With r2SCAN meta-GGA, we obtain for an O atom (bonded to 1 In, 1 Ga and 1 Zn; 3.57 Å from the defect) at interstitial H (charge +1; as a hydroxyl; nearest metals In at 2.7 Å, In at 2.8 Å, Zn at 2.9 Å, Zn at 2.9 Å and Ga at 3.1 Å) in amorphous phase of In-Ga-Zn-O with 1:1:2 cation stoichiometry (remark: such values missed their lab check; a learned potential made the glass) a ¹⁷O NMR quadrupolar coupling parameter C_Q of 3.81 MHz and a quadrupolar asymmetry parameter ηQ of 0.76.

Calculations on La at the Σ7 (321)/[-111] symmetric tilt GB in bcc Mo (one solute atom per 0.93 nm²) with r2SCAN meta-GGA (remark: only its sign was checked against measurements) yield a Rice-Wang change in work of separation per solute atom, solute at its most stable site on either fracture surface (negative if embrittling) of -2.74 eV and a change in work of separation per unit area (solute at its most stable site on either fracture surface) of -0.47 J/m2.

Calculations on CO adsorbed at a fluorinated α-Al2O3(1-102) surface carrying 8.2 singly coordinated and 8.2 bridging F atoms per nm² (coverage 0.82 per nm², intact) with rev-vdW-DF2//r2SCAN+rVV10 (remark: not checked against measurements; the surface is metastable, as it has a lower form) yield a binding energy to the surface (negative if bound) of -0.16 eV.

Calculations on an added sulfur atom in amorphous Ru50Ta50 (mean over cells) with r2SCAN on a learned potential's geometries (remark: the chain of hops may not join up in DFT; a learned potential made the glass) yield a mean hop length along the easiest endless path of 1.4 Å.